optB86b-vdW on r2SCAN geometries run on AlNTi2 (P63/mmc, hexagonal), Pd_Ti defect (remark: not checked against measurements) finished: dissolution energy of Pd with elemental bulk Pd and Ti as reference states = 2.10 eV
r2SCAN run on Si2Zr (Cmcm, orthorhombic), bound S–vacancy pair, with the vacancy on the Zr site,, S with 2 Si and 5 Zr neighbours, host Si off its lattice sites, vacancy formation included, μ_S from S2 gas, μ_Zr from elemental Zr (remark: not checked against measurements) finished: dissolution energy neglecting zero-point vibrations = 3.84 eV, dissolution energy including zero-point vibrational energy = 3.86 eV
optB86b-vdW on r2SCAN geometries run on RhSi (Pnma, orthorhombic), Ge_Rh defect (remark: not checked against measurements) finished: dissolution energy of Ge with elemental bulk Ge and Rh as reference states = 2.93 eV
r2SCAN run on Al3Sc (Pm-3m, cubic), Cd_Al defect, chemical potentials bounded by the elemental phases or spontaneous vacancy formation, competing compounds not considered (remark: not checked against measurements) finished: Cd impurity formation energy in the Al-rich limit, referenced to bulk Cd = 0.43 eV, Cd impurity formation energy in the Sc-rich limit, referenced to bulk Cd = -0.22 eV
optB86b-vdW on r2SCAN geometries run on AlMo3 (Pm-3n, cubic), Mg_Al defect (remark: not checked against measurements) finished: dissolution energy of Mg with elemental bulk Mg and Al as reference states = 1.78 eV
PBEsol on r2SCAN geometries run on WSi2 (I4/mmm), K on Si's site, rich limits set by the pure elements or spontaneous vacancies, ignoring other compounds (remark: not checked against measurements; may not be converged with the cell's size) finished: K impurity formation energy in the W-rich limit, referenced to bulk K = 6.28 eV, K impurity formation energy in the Si-rich limit, referenced to bulk K = 6.95 eV
RPBE on r2SCAN geometries run on TiB2 (P6/mmm), Au on B's site (remark: not checked against measurements; may not be converged with the cell's size) finished: dissolution energy of Au with elemental bulk Au and B as reference states = 6.67 eV
r2SCAN run on atomic Sn incorporated interstitially in silicon-rich a-SiN:H ([H] = 13 at.%), net charge +4, Fermi energy at midgap, cell average over ground-state sites (remark: not checked against measurements; the glass is a bond-switching model; charge or spin leaves the guest in some cells) finished: E_sol (ref. bulk Sn) = 7.18 eV, incorporation energy relative to an isolated Sn atom = 4.06 eV
r2SCAN run on W (Pm-3n, cubic), Ca_W defect, energetically preferred site among the inequivalent ones (remark: not checked against measurements) finished: dissolution energy of Ca, referenced to bulk Ca = 3.95 eV
PBEsol on r2SCAN geometries run on CW (P-6m2, hexagonal), In_W defect (remark: not checked against measurements) finished: dissolution energy of In with elemental bulk In and W as reference states = 5.95 eV
r2SCAN+rVV10 on rescaled r2SCAN geometries run on NbSi2 (P6222, hexagonal), P_i defect, most favorable position, P surrounded by 4 Si and 4 Nb atoms, with respect to P in gaseous P2 (remark: not checked against measurements) finished: dissolution energy neglecting zero-point vibrations = 1.88 eV, energy of dissolution (r2SCAN ZPVE included) = 1.92 eV
RPBE on rescaled r2SCAN geometries run on CoSi (P213, cubic), bound P–vacancy pair, with the vacancy on the Si site,, P with 7 Co and 6 Si neighbors, incl. vacancy formation, μ_P from PH3 with H2 released, μ_Si from pure Si (remark: not checked against measurements) finished: dissolution energy neglecting zero-point vibrations = 0.66 eV, energy of dissolution (r2SCAN ZPVE included) = 0.49 eV
RPBE on r2SCAN geometries run on an extra Ge atom in amorphous Ti37Al27C36, relaxed from the largest voids, mean over sites (remark: not checked against measurements; a learned potential made the glass; an estimate, as the glass settled further at some sites) finished: E_sol (ref. bulk Ge) = 0.60 eV
RPBE on r2SCAN geometries run on excess La atom in non-crystalline Ru37Ta37N26, largest-void insertion with ionic relaxation, mean of the per-site values (remark: not checked against measurements; a learned potential made the glass) finished: E_sol (ref. bulk La) = 0.48 eV
r2SCAN+rVV10 on rescaled r2SCAN geometries run on Si3Ti5 (P63/mcm, hexagonal), bound F–vacancy pair, with the vacancy on the Si site,, relative to the defect-free crystal, F adjacent to 3 Ti, HF as F source and H2 as by-product, pure Si as reservoir for the removed Si (remark: not checked against measurements) finished: dissolution energy neglecting zero-point vibrations = 2.51 eV, energy of dissolution (r2SCAN ZPVE included) = 2.44 eV
RPBE on rescaled r2SCAN geometries run on RhAl (Pm-3m), P trapped at a vacancy of Rh, P next to 8 Al and 6 Rh, including the vacancy's formation, P taken from PH3 with release of H2, removed Rh referred to the pure element (remark: not checked against measurements) finished: dissolution energy neglecting zero-point vibrations = 3.49 eV, energy of dissolution (r2SCAN ZPVE included) = 3.30 eV
PBEsol on r2SCAN geometries run on an extra La atom in amorphous W36Si14N50, relaxed from the largest voids, mean over sites (remark: not checked against measurements; a learned potential made the glass; the glass settled further at some sites) finished: E_sol (ref. bulk La) = -2.88 eV
r2SCAN+rVV10 on r2SCAN geometries run on excess Ag atom in non-crystalline HfSiO4, net charge +1, Fermi energy at midgap, cell average over ground-state sites (remark: not checked against measurements; a learned potential made the glass) finished: E_sol (ref. bulk Ag) = 0.56 eV, incorporation energy relative to an isolated Ag atom = -2.61 eV
PBEsol on r2SCAN geometries run on an extra Ti atom in amorphous Si3N4, charge 0, mean over cells' lowest sites (remark: not checked against measurements; a learned potential made the glass; the guest binds to a flaw of the glass in some cells; the glass settled further in some cells) finished: E_sol (ref. bulk Ti) = -0.17 eV, incorporation energy relative to an isolated Ti atom = -5.99 eV
PBEsol on r2SCAN geometries run on NV (P-6m2, hexagonal), Si_i defect (remark: not checked against measurements) finished: dissolution energy of Si, referenced to bulk Si = 8.06 eV
r2SCAN+rVV10 on r2SCAN geometries run on one Mn atom dissolved in the fluorosilicate dielectric (SiOF) with 7% F, net charge +1, Fermi energy at midgap, cell average over ground-state sites (remark: not checked against measurements; the glass is a bond-switching model) finished: E_sol (ref. bulk Mn) = 1.79 eV, incorporation energy relative to an isolated Mn atom = -1.67 eV
r2SCAN+rVV10 on r2SCAN geometries run on an extra Mo atom in amorphous Zn2SiO4, charge +3, Fermi level at mid-gap, mean over cells' lowest sites (remark: not checked against measurements; a learned potential made the glass) finished: E_sol (ref. bulk Mo) = -0.50 eV
HSE06 on r2SCAN geometries run on one Ge interstitial in hydrogenated amorphous silicon carbide, a-SiC:H, at 42% H, in the 0 charge state, mean over the most stable site of each cell (remark: not checked against measurements; the glass is a bond-switching model) finished: incorporation energy relative to an isolated Ge atom = -2.64 eV
r2SCAN+rVV10 on rescaled r2SCAN geometries run on RuTi (Pm-3m, cubic), N_i defect, most favorable position, N surrounded by 2 Ru and 4 Ti atoms, with respect to N in gaseous N2 (remark: not checked against measurements) finished: dissolution energy neglecting zero-point vibrations = -0.30 eV, energy of dissolution (r2SCAN ZPVE included) = -0.27 eV
DD-PBE0 on r2SCAN geometries run on an extra Zn atom in borophosphosilicate glass with three B and two P to 14 Si, charge +2, Fermi level at mid-gap, mean over cells' lowest sites (remark: not checked against measurements; the glass is a bond-switching model) finished: incorporation energy relative to an isolated Zn atom = -1.07 eV
PBEsol on r2SCAN geometries run on interstitial W atom in a-SiOₓ (x = 1.5), net charge +1, Fermi energy at midgap, cell average over ground-state sites (remark: not checked against measurements; the glass is a bond-switching model) finished: E_sol (ref. bulk W) = 5.40 eV, incorporation energy relative to an isolated W atom = -3.75 eV
r2SCAN run on Si2Ti (Cmcm, orthorhombic), Cr_Ti defect, chemical potentials bounded by the elemental phases or spontaneous vacancy formation, competing compounds not considered (remark: not checked against measurements) finished: Cr impurity formation energy in the Ti-rich limit, referenced to bulk Cr = 1.87 eV, Cr impurity formation energy in the Si-rich limit, referenced to bulk Cr = 0.46 eV
PBE0-D3(BJ) on r2SCAN+rVV10 geometries run on a-InGaZnO4, one Ne atom, site of lowest insertion energy in one supercell, nearest atom of the unperturbed glass 2.53 Å from its center, tightest contact Ne–O 2.62 Å (remark: not checked against measurements; a learned potential made the glass) finished: dissolution energy (referenced to the free gas, negative if favorable) = 0.18 eV
PBEsol on r2SCAN geometries run on ZrB2 (P6/mmm), Be on Zr's site, rich limits set by the pure elements or spontaneous vacancies, ignoring other compounds (remark: not checked against measurements; may not be converged with the cell's size) finished: Be impurity formation energy in the Zr-rich limit, referenced to bulk Be = 4.60 eV, Be impurity formation energy in the B-rich limit, referenced to bulk Be = 1.36 eV
r2SCAN run on C2SiTi3 (P63/mmc, hexagonal), O_i defect, most stable site, O replaces C and kicks it off its lattice site, O bonded to 6 Ti, displaced C off-lattice, O from H2O releasing H2 (remark: not checked against measurements; the lowest interstitial has a host atom off its site, which may take a high barrier to reach) finished: dissolution energy neglecting zero-point vibrations = -0.25 eV, dissolution energy including zero-point vibrational energy = -0.48 eV
PBEsol on r2SCAN geometries run on Mo3Si (Pm-3n), Hf on Si's site (remark: not checked against measurements) finished: dissolution energy of Hf with elemental bulk Hf and Si as reference states = 2.38 eV
r2SCAN+rVV10 on rescaled r2SCAN geometries run on CNb (Fm-3m, cubic), N_i defect, lowest-energy site, N referenced to gas-phase N2 (remark: not checked against measurements; the defect's cell may have distorted, which slightly raises its energy) finished: dissolution energy neglecting zero-point vibrations = 3.56 eV, energy of dissolution (r2SCAN ZPVE included) = 3.62 eV